{"compound": "Nd-substituted GaN in the layered hexagonal phase, kept flat, with Nd at 4.17% cation-site occupancy", "system": "0 GPa, Ga46Nd2N48 quasirandom supercell, single configuration", "method": "r2SCAN+rVV10", "volume per cation site [Å³]": 22.85, "c/a ratio": 1.420}
{"compound": "zinc blende GaN with Lu on 25% of the cation sites", "system": "stress-free, one quasi-random Ga36Lu12N48 cell", "method": "r2SCAN+rVV10", "volume per cation site [Å³]": 24.97}
{"compound": "Ca-doped polar orthorhombic HfO2 (Pca2₁) with Ca on 3.12% of cation sites and charge-compensating vacancies on 1.56% of O sites", "system": "epitaxially strained to the (111) plane of the polar phase at +2% biaxial strain, in its own lowest-energy orientation, single Hf31CaO63 SQS", "method": "r2SCAN+rVV10", "volume per cation site [Å³]": 34.04, "mean in-plane stress (positive if tensile) [GPa]": 6.7}
{"compound": "w-AlN:In with In at 16.7% of cation sites", "system": "film orientation (0001), biaxial strain +3%, one Al40In8N48 SQS, switching path: uniform, via layered hexagonal", "method": "r2SCAN+rVV10", "volume per cation site (at the transition state) [Å³]": 20.63, "c/a ratio (at the transition state)": 1.366, "theoretical band gap (at the transition state) [eV]": 2.78}
{"compound": "Cd-doped polar orthorhombic HfO2 (Pca2₁) with Cd on 3.12% of cation sites and charge-compensating vacancies on 1.56% of O sites", "system": "zero stress, single Hf31CdO63 SQS, lowest-energy unconstrained switching path found, 32 f.u. reversed", "method": "r2SCAN+rVV10", "volume per cation site (at the transition state) [Å³]": 32.99, "theoretical band gap (at the transition state) [eV]": 3.72}
{"compound": "La-doped zinc-blende GaN (4.17% of cations replaced)", "system": "0 GPa, Ga46La2N48 quasirandom supercell, single configuration", "method": "r2SCAN+rVV10", "volume per cation site [Å³]": 23.29}
{"compound": "Ga-doped polar orthorhombic Hf0.5Zr0.5O2 (Pca2₁) with Ga on 6.25% of cation sites and charge-compensating vacancies on 1.56% of O sites", "system": "epitaxially strained to the (001) plane of the polar phase at +3% biaxial strain, in its own lowest-energy orientation, single Hf15Zr15Ga2O63 SQS", "method": "r2SCAN+rVV10", "volume per cation site [Å³]": 34.55, "mean in-plane stress (positive if tensile) [GPa]": 7.8}
{"compound": "Gd-doped polar orthorhombic ZrO2 (Pca2₁) with Gd on 6.25% of cation sites and charge-compensating vacancies on 1.56% of O sites", "system": "(111) epitaxial film, biaxial strain of 0%, alloy modelled by one Zr30Gd2O63 SQS, spatially uniform switching by oxygen transit through the metal planes, via Pbcm", "method": "r2SCAN+rVV10", "remark": "4f levels left out", "volume per cation site (at the transition state) [Å³]": 33.79, "theoretical band gap (at the transition state) [eV]": 3.54}
{"compound": "Sr-doped polar orthorhombic ZrO2 (Pca2₁) with Sr on 3.12% of cation sites and charge-compensating vacancies on 1.56% of O sites", "system": "(001) growth plane, -1% biaxial strain, disorder represented by a single quasi-random Zr31SrO63 supercell", "method": "r2SCAN+rVV10", "volume per cation site [Å³]": 33.70, "mean polar displacement of the anions from their fluorite sites [Å]": 0.291, "mean in-plane stress (positive if tensile) [GPa]": -4.5}
{"compound": "Ca and Hf co-doped wurtzite AlN (25% and 25% of cation sites, respectively)", "system": "0 GPa, Al24Ca12Hf12N48 quasirandom supercell, single configuration", "method": "r2SCAN+rVV10", "volume per cation site [Å³]": 25.97, "c/a ratio": 1.506, "mean internal parameter u": 0.4002}
{"compound": "h-BN-like AlN with 12.5% Si and 4.17% compensating vacancies on the cation sublattice, constrained to be planar", "system": "0 GPa, Al40Si6N48 quasirandom supercell, single configuration", "method": "r2SCAN+rVV10", "volume per cation site [Å³]": 19.04, "c/a ratio": 1.268}
{"compound": "t-phase ZrO2 (P42/nmc) with 6.25% Lu (cation-site basis) and 1.56% compensating O vacancies (O-site basis)", "system": "epitaxially strained to the (001) plane of the polar phase at 0% biaxial strain, in its own lowest-energy orientation, single Zr30Lu2O63 SQS", "method": "r2SCAN+rVV10", "volume per cation site [Å³]": 34.01, "mean in-plane stress (positive if tensile) [GPa]": 2.1}
{"compound": "Mg-substituted ZnO in the layered hexagonal phase, kept flat, with Mg at 66.7% cation-site occupancy", "system": "in-plane cell vectors of the wurtzite phase's (0001) plane scaled by 0% biaxial strain, one special quasi-random Mg32Zn16O48 cell", "method": "r2SCAN+rVV10", "volume per cation site [Å³]": 20.63, "c/a ratio": 1.378, "mean in-plane stress (positive if tensile) [GPa]": -23.3}
{"compound": "Cd-doped polar orthorhombic HfO2 (Pca2₁) with Cd on 9.38% of cation sites and charge-compensating vacancies on 4.69% of O sites", "system": "zero stress, single Hf29Cd3O61 SQS, lowest-energy unconstrained switching path found, 32 f.u. reversed", "method": "r2SCAN+rVV10", "remark": "the saddle is unconfirmed", "volume per cation site (at the transition state) [Å³]": 33.35, "theoretical band gap (at the transition state) [eV]": 3.65}
{"compound": "nonpolar orthorhombic Pbcn HfO2 co-doped with 12.5% Ta on the cation sublattice and 6.25% N on the anion sublattice", "system": "0 GPa, Hf28Ta4O60N4 quasirandom supercell, single configuration", "method": "r2SCAN+rVV10", "volume per cation site [Å³]": 36.17}
{"compound": "w-GaN:La with La at 33.3% of cation sites", "system": "(0001) growth plane, -1% biaxial strain, disorder represented by a single quasi-random Ga32La16N48 supercell", "method": "r2SCAN+rVV10", "volume per cation site [Å³]": 27.84, "c/a ratio": 1.640, "mean internal parameter u": 0.3759, "mean in-plane stress (positive if tensile) [GPa]": -1.9}
{"compound": "wurtzite AlN with Li on 12.5% of the cation sites and V on 12.5% of the cation sites", "system": "stress-free, one quasi-random Al36Li6V6N48 cell", "method": "r2SCAN+rVV10", "volume per cation site [Å³]": 21.13, "c/a ratio": 1.575, "mean internal parameter u": 0.3911}
{"compound": "Ba-doped polar orthorhombic Hf0.5Zr0.5O2 (Pca2₁) with Ba on 3.12% of cation sites and charge-compensating vacancies on 1.56% of O sites", "system": "(111) growth plane, -3% biaxial strain, disorder represented by a single quasi-random Zr16Hf15BaO63 supercell", "method": "r2SCAN+rVV10", "volume per cation site [Å³]": 32.61, "mean polar displacement of the anions from their fluorite sites [Å]": 0.313, "mean in-plane stress (positive if tensile) [GPa]": -13.0}
{"compound": "titanium-doped Hf0.5Zr0.5O2 in the polar Pca2_1 phase, Ti on 6.25% of cation sites", "system": "biaxially strained (+2%) (001) film, single Hf15Zr15Ti2O64 SQS, coherent polarization reversal by exchange of the polar and nonpolar spacer layers", "method": "r2SCAN+rVV10", "volume per cation site (at the transition state) [Å³]": 34.37, "theoretical band gap (at the transition state) [eV]": 3.48}
{"compound": "HfO2 in the tetragonal P42/nmc phase with 3.12% aluminum and 3.12% niobium substitution on the cation sublattice", "system": "0 GPa, Hf30AlNbO64 quasirandom supercell, single configuration", "method": "r2SCAN+rVV10", "volume per cation site [Å³]": 33.06}
{"compound": "planar-constrained hexagonal h-AlN with 25% of the cations replaced by Mg and 12.5% by Ta", "system": "in-plane cell vectors of the wurtzite phase's (0001) plane scaled by -1% biaxial strain, one special quasi-random Al30Mg12Ta6N48 cell", "method": "r2SCAN+rVV10", "volume per cation site [Å³]": 19.85, "c/a ratio": 1.419, "mean in-plane stress (positive if tensile) [GPa]": -33.4}
{"compound": "polar orthorhombic (Pca21) HfO2 with Sr on 3.12% of the cation sites and compensating vacancies on 1.56% of the O sites", "system": "(001) film at 0% biaxial strain, one quasi-random Hf31SrO63 cell, uniform polarization reversal through the tetragonal structure", "method": "r2SCAN+rVV10", "remark": "the tetragonal structure is distorted", "volume per cation site (at the transition state) [Å³]": 33.44, "theoretical band gap (at the transition state) [eV]": 4.61}
{"compound": "layered hexagonal (held flat) GaN", "system": "clamped to the wurtzite phase's (0001) plane at 0% biaxial strain", "method": "r2SCAN+rVV10", "volume per cation site [Å³]": 22.08, "c/a ratio": 1.590, "mean in-plane stress (positive if tensile) [GPa]": -19.5}
{"compound": "tetragonal P42/nmc ZrO2 with Ti substituting 6.25% of the cations", "system": "epitaxially strained to the (111) plane of the polar phase at +2% biaxial strain, in its own lowest-energy orientation, single Zr30Ti2O64 SQS", "method": "r2SCAN+rVV10", "volume per cation site [Å³]": 34.01, "mean in-plane stress (positive if tensile) [GPa]": 2.3}
{"compound": "Li and V co-doped wurtzite AlN (16.7% and 16.7% of cation sites, respectively)", "system": "0 GPa, Al32Li8V8N48 quasirandom supercell, single configuration", "method": "r2SCAN+rVV10", "remark": "only r2SCAN+rVV10 found the lowest electronic state", "volume per cation site [Å³]": 21.23, "c/a ratio": 1.564, "mean internal parameter u": 0.3976}
{"compound": "rs-GaN with 16.7 cation% Zn and 16.7 cation% Zr", "system": "0 GPa, Ga32Zn8Zr8N48 quasirandom supercell, single configuration", "method": "r2SCAN+rVV10", "volume per cation site [Å³]": 20.08}
{"compound": "polar orthorhombic (Pca21) Hf0.5Zr0.5O2 with Be on 9.38% of the cation sites and compensating vacancies on 4.69% of the O sites", "system": "stress-free, one quasi-random Zr15Hf14Be3O61 cell", "method": "r2SCAN+rVV10", "volume per cation site [Å³]": 33.21, "mean polar displacement of the anions from their fluorite sites [Å]": 0.182}
{"compound": "Hf0.5Zr0.5O2 in space group Pca2₁ (No. 29)", "system": "epitaxially strained to the (001) plane of the polar phase at +1% biaxial strain, in its own lowest-energy orientation, single Hf16Zr16O64 SQS", "method": "r2SCAN+rVV10", "volume per cation site [Å³]": 33.83, "mean in-plane stress (positive if tensile) [GPa]": 3.0}
{"compound": "HfO2 in space group Pca2₁ (No. 29)", "system": "(101) thin film, -3% biaxial misfit strain, collective polarization reversal with O²⁻ moving across the cation layers, via space group Pbcm", "method": "r2SCAN+rVV10", "volume per cation site (at the transition state) [Å³]": 31.42, "theoretical band gap (at the transition state) [eV]": 4.99}
{"compound": "polar Pca2₁ phase of ZrO2 with 3.12 cat.% La and Cl on 1.56% of anion sites", "system": "0 GPa, Zr31LaO63Cl quasirandom supercell, single configuration", "method": "r2SCAN+rVV10", "volume per cation site [Å³]": 34.56, "mean polar displacement of the anions from their fluorite sites [Å]": 0.294}
{"compound": "layered hexagonal (held flat) AlN with Y on 16.7% of the cation sites", "system": "clamped to the wurtzite phase's (0001) plane at +3% biaxial strain, one quasi-random Al40Y8N48 cell", "method": "r2SCAN+rVV10", "volume per cation site [Å³]": 21.41, "c/a ratio": 1.350, "mean in-plane stress (positive if tensile) [GPa]": -9.7}
{"compound": "Al-doped polar orthorhombic HfO2 (Pca2₁) with Al on 6.25% of cation sites and charge-compensating vacancies on 1.56% of O sites", "system": "biaxially strained (-1%) (001) film, single Hf30Al2O63 SQS, coherent polarization reversal by exchange of the polar and nonpolar spacer layers", "method": "r2SCAN+rVV10", "volume per cation site (at the transition state) [Å³]": 32.40, "theoretical band gap (at the transition state) [eV]": 4.45}